Calculations on a W vacancy near the interface of amorphous HfO2 on monolayer WSe2 (3.2 Å into the monolayer WSe2 from interface 1, at a site bonded to 6 Se) with HSE06+D3(BJ) (remark: one site in one model; a metastable level; the carrier is trapped on other atoms nearby; not converged with the cell's size; this method missed its lab check) yield a Fermi level at the -2/-3 charge-state crossover, relative to the monolayer WSe$_2$ VBM of 1.18 eV, a thermodynamic (-2/-3) charge-state transition level below the CB minimum of single-layer WSe$_2$ of 0.56 eV, an E$_t$ − E$_v$ (-2/-3), a-HfO$_2$ of 3.54 eV and a (-2/-3) charge transition level below the CBM of amorphous HfO$_2$ of 2.02 eV. With r²SCAN+rVV10, we obtain for an O vacancy near the interface of a-Al$_2$O$_3$ on ML WSe$_2$ (at a depth of 3.8 Å in amorphous Al$_2$O$_3$ from interface 2, 3-fold coordinated by Al) (remark: one site in one model; one charge is only metastable; a nearby site is lower; a lower state of another sort isn't counted; not converged with the cell's size; a lower structure may be missing; the same calculation in HSE06 missed its lab check) a Fermi level at the +2/0 charge-state crossover, relative to the monolayer WSe$_2$ VBM of 1.50 eV.